Calculated properties

rhombohedral Cd2AsCl (R3m) by DFT (PBEsol) (remark: doubtful) => Voigt–Reuss–Hill shear modulus 9.99 GPa, polycrystalline Young's modulus (Hill) 27.25 GPa, single-crystal elastic constant C11 71.55 GPa, single-crystal elastic constant C12 43.02 GPa, single-crystal elastic constant C13 16.95 GPa, single-crystal elastic constant C33 35.53 GPa
monoclinic Ge5Si7 (Cm) by GFN1-xTB (tight binding) => Voigt–Reuss–Hill shear modulus 40.65 GPa, polycrystalline Young's modulus (Hill) 104.1 GPa, VRH Poisson's ratio 0.281, calculated Vickers hardness (empirical relation) 6.139 GPa